At the r²SCAN molecular dynamics level, a recoiling B atom in BN (hexagonal BN structure, bonded to 3 N, 192-atom cell at 0 K, at r2SCAN+rVV10's lattice, kicked about 3° off [10-10], 59° from pointing at a bonded neighbour, on a line that passes 0.1 Å from the N atom 2.9 Å ahead) (remark: not checked against measurements) shows an E$_d$ (any lasting lattice damage) of 64.5 eV and an E$_d$ (Frenkel defect, not necessarily of the primary knock-on atom) of 64.5 eV.

According to r²SCAN molecular dynamics, a recoiling N atom in Si2N2O (sinoite structure, axes c < b < a, bonded to 3 Si, 200-atom cell at 0 K, kicked about 3° off the line of one of its bonds, towards that neighbour, 3° from pointing at a bonded neighbour, 167° from the c axis, on a line that passes 0.1 Å from the Si atom 1.7 Å ahead) (remark: this method missed its lab check in oxides; a lower window of damage may have been missed) has an E$_d$ (any lasting lattice damage) of 70.8 eV and an E$_d$ (Frenkel defect, not necessarily of the primary knock-on atom) of 70.8 eV.

At the r²SCAN molecular dynamics level, a primary knock-on silicon atom in silicon carbide (SiC) in P6$_3$mc, hexagonal (4H polytype, PKA on one of the polytype's inequivalent sites, bonded to 4 C, 192-atom supercell at 0 K, recoil about 3° from [11$\bar{2}$0] and 37° from a bond to a neighbour, impact parameter 0.2 Å with the Si atom 3.1 Å ahead) (remark: not checked against measurements) shows an E$_d$ (any lasting lattice damage) of 53.8 eV and an E$_d$ (Frenkel defect, not necessarily of the primary knock-on atom) of 53.8 eV.

According to r²SCAN molecular dynamics, a primary knock-on molybdenum atom in molybdenum disulfide (MoS$_2$) (2H polytype (6 S neighbours), 150-atom box at 0 K on the r2SCAN+rVV10 lattice, knock-on velocity parallel to [-1 0.5 0.5 0.29], 24° from head-on at a bonded neighbour, clearing the S atom 2.2 Å ahead by 1.0 Å) (remark: not checked against measurements) has an E$_d$ (any lasting lattice damage) of 19.7 eV and an E$_d$ (Frenkel defect, not necessarily of the primary knock-on atom) of 19.7 eV.